Simulation summary

Within RPBE//rev-vdW-DF2, the reaction SiH3N(CH3)2* → N(CH3)2* + SiH3* on Si-terminated CoSi2(111) precovered with 5.4 Co per nm² (1.12 nm² cell) is found to have a transition-state energy relative to the gas-phase reactant of -0.42 eV.